HSE06 on r2SCAN geometries predicts that an In atom (bonded to 5 O; 2.69 Å from the defect) at interstitial H (charge +1; as a hydroxyl; nearest metals Zn at 2.6 Å, In at 2.7 Å, In at 3.0 Å, In at 3.0 Å and In at 3.0 Å) in a-InGaZnO (In:Ga:Zn = 2:1:1) (remark: such values missed their lab check, which had only other elements; a learned potential made the glass; includes a lasting rearrangement of the glass) has a ¹¹⁵In C_Q of 276 MHz. r²SCAN predicts that an In atom (bonded to 5 O; to 6 O without the defect; 2.32 Å from the defect) at an O vacancy (charge +2; the missing O was bonded to 2 In and 2 Zn; nearest metals Zn at 2.1 Å, Zn at 2.2 Å, In at 2.3 Å, In at 2.8 Å and In at 3.3 Å) in amorphous In-Zn-O with In:Zn = 1:1 (remark: such values missed their lab check, which had only other elements; a learned potential made the glass) has a ¹¹⁵In C_Q of 140 MHz and an asymmetry parameter η of the electric field gradient tensor of 0.58. HSE06 on r2SCAN geometries predicts that an In atom (bonded to 5 O; 3.98 Å from the defect) at an O vacancy holding two H (charge 0; as two H on metals; the missing O was bonded to 1 In, 1 Ga and 1 Zn; nearest metals Ga at 1.7 Å, Zn at 2.1 Å, In at 2.2 Å, Zn at 3.4 Å and Ga at 3.5 Å) in a-InGaZnO (In:Ga:Zn = 2:1:2) (remark: such values missed their lab check, which had only other elements; a learned potential made the glass) has a ¹¹⁵In C_Q of 225 MHz. r²SCAN gives an In atom (bonded to 5 O at 2.05 to 2.27 Å) in a-InGaZnO (In:Ga:Zn = 3:2:1) (pristine structure from quench run 4) (remark: such values missed their lab check, which had only other elements; a learned potential made the glass) a ¹¹⁵In C_Q of 151 MHz and an asymmetry parameter η of the electric field gradient tensor of 0.73.